formula & symmetry & system & method & remark & result \\
\hline
SnMnSr & P4/nmm & Sn$_{i}$ (q = 0) center, 24-atom simulation cell & PBEsol & - & cell spin magnetic moment 0.039 Bohr magnetons; largest local spin magnetic moment μ$_{spin}$ 3.655 Bohr magnetons \\
PdCs$_{2}$I$_{2}$Cl$_{4}$ & I4/mmm & - & HSE06 & - & computed maximum gap around the Fermi energy 1.674 eV; computed energy gap between occupied and unoccupied states 1.674 eV \\
CaCdFe2Ge4O12 & C2 & - & PET-OMat-S (machine-learned potential) & - & speed of sound (shear waves, polycrystal) 2.752 km/s; Debye temperature (elastic) 393.7 K \\
GaAlSe3 & C2/m & sheet, 2 layers & r2SCAN+D3(BJ) & - & valence band maximum below the vacuum level 6.26 eV \\
Mo2CrRuN4 & P3m1 & - & SevenNet-0 (machine-learned potential) & - & volume 9.7 Å3/atom \\
ordered Mg$_{0.25}$Hg$_{0.25}$Zn$_{0.5}$S & R3m & I$_{S}$ center (next to 1 Hg and 3 Mg), 1 in every 16 substituted & BEEF-vdW & doubtful & cell spin magnetic moment 0.309 Bohr magnetons; largest local spin magnetic moment μ$_{spin}$ 0.026 Bohr magnetons \\
B2NP & P-4m2 & Si substituting for N, 1 in 16 & optB86b-vdW & - & computed maximum gap around the Fermi energy 1.195 eV; computed energy gap between occupied and unoccupied states 0.000 eV \\
Ag2Cu3F8 & C2/m & - & PBEsol+U & - & magnetic moment 0.15 μB/atom \\
AgCsCl$_{2}$ & P4/nmm & V$_{Ag}$ (q = 0) center, relative to the pure elements, supercell of 32 atoms & r2SCAN & - & formation energy E$_{f}$ 0.97 eV \\
PtSn$_{2}$S$_{6}$ & C2/m & 2D form, 1-layer slab & r2SCAN+D3(BJ) & - & valence band maximum below the vacuum level 6.63 eV \\
Al$_{2}$CoFe$_{4}$ & R-3m & Fe$_{Al}$ (q = 0) center, 28-atom simulation cell & PBEsol & - & density of states within about 0.4 eV of the Fermi energy 0.956 states/eV per atom; spin polarisation of the electronic states near the Fermi level 13.98 %; cell spin magnetic moment 34.09 Bohr magnetons; largest local spin magnetic moment μ$_{spin}$ 2.425 Bohr magnetons \\
HfTiAuN & Cmcm & - & PBEsol & - & formation enthalpy -1.36 eV atom⁻¹ \\
AlWO$_{4}$ & C2/m & As$_{Al}$ center, 1 in every 8 substituted & SCAN & doubtful: the cells may differ in a second way, such as a distortion that only some of them made, so their differences needn't come from the stated change & computed maximum gap around the Fermi energy 0.778 eV; computed energy gap between occupied and unoccupied states 0.778 eV \\
Y$_{3}$CTe & Cmcm & - & HSE06 & - & computed band-gap energy 0.00 eV \\
Zn$_{2}$Cu$_{2}$Au$_{2}$Pd & C2/m & - & vdW-DF3-opt2 & - & density of states within about 0.2 eV of the Fermi energy 0.295 states/eV per atom \\
bismuth selenobromide & - & S$_{Se}$ center in a sheet, 1 in every 12 substituted & PBEsol & doubtful & valence band maximum below the vacuum level 6.19 eV \\
PbSnSe2 & R-3m & (11-20) surface, 10.6 Å film & optB88-vdW & doubtful & work function 4.32 eV \\
VNb$_{2}$O$_{6}$ & P4$_{2}$/mnm & In$_{V}$ center, 1 in every 4 substituted & r2SCAN & not the ground state & density of states within about 0.4 eV of the Fermi energy 0.298 states/eV per atom; spin polarisation of the electronic states near the Fermi level 32.16 %; cell spin magnetic moment 9.811 Bohr magnetons; largest local spin magnetic moment μ$_{spin}$ 2.080 Bohr magnetons \\
Al$_{2}$Cr (001) & I4$_{1}$/amd & 11.5 Å thick film & HISS & doubtful: it includes the strain energy of another functional's geometry & surface energy σ 1.13 J/m2 \\
TaTi3Mo2 & P4/mmm & - & r2SCAN & - & bulk modulus K 157 GPa \\
Y$_{4}$MgTe$_{5}$ & I4/m & - & PET-OMat-S (machine-learned potential) & - & Hill-averaged shear modulus G$_{H}$ 20.21 GPa; VRH Young's modulus 53.93 GPa; C11 97.69 GPa; C12 32.96 GPa; C13 24.81 GPa; C33 128.6 GPa \\
CdGeTeO$_{6}$ (11-20) & P312 & 7.6 Å thick film & PBEsol & - & valence band maximum below the vacuum level 7.25 eV \\
SnCuAg$_{2}$S$_{4}$ & I-4 & In$_{Sn}$ center, 1 in every 4 substituted & r2SCAN+D3(BJ)-ATM & - & substitutional energy 0.07 eV \\
GaY$_{8}$Ge$_{3}$Te$_{4}$ & R-3m & Ge$_{Te}$ (q = 0) center (site 2 of 2), 32-atom simulation cell & r2SCAN & - & mean radial shift ⟨Δr⟩ of the defect's first neighbours (negative if inward) -0.151 Å; maximum host-atom displacement Δr$_{max}$ 0.162 Å \\
Mo$_{3}$NbAs$_{6}$ & Cm & - & HSE06 & doubtful: it includes the strain energy of another functional's geometry & formation enthalpy -0.40 eV atom⁻¹ \\
Hf2NiAsP & P63/mmc & (10-10) surface, 6.5 Å film & HISS & - & density of states within about 0.2 eV of the Fermi energy 0.193 states/eV per atom \\
HgCd$_{2}$Se$_{2}$Te (010) & Cm & 6.6 Å thick film & PBEsol & - & computed band-gap energy 1.20 eV \\
Ag$_{12}$Ba & C2/m & Ag$_{i}$ (q = 0) center, 26-site supercell, μ_Ba at the Ba-rich limit & r2SCAN+SOC & doubtful: it includes the strain energy of another functional's geometry & formation energy E$_{f}$ 1.03 eV \\
NiCeB$_{4}$ & I4/mmm & Ni$_{B}$ (q = 0) center (3-fold site), 24-atom simulation cell & mBEEF & - & density of states within about 0.4 eV of the Fermi energy 0.947 states/eV per atom \\
MgY3Pd2CuAl2 & Amm2 & - & r2SCAN & - & lattice constant a 3.980 Å; unit cell dimension b 12.46 Å; lattice constant c 7.318 Å; density ρ 5.686 g/cm^3; ⟨d$_{NN}$⟩ 2.737 Å; separation of the closest pair of atoms 2.576 Å \\
Au2Ga2Sn & P63/mmc & (0001) surface, 19.1 Å film & rev-vdW-DF2 & doubtful: it includes the strain energy of another functional's geometry & surface energy σ 0.82 J/m2 \\
Sn$_{5}$S$_{6}$ (010) & C2/m & 5.6 Å thick film & PBEsol & - & computed band-gap energy 0.00 eV \\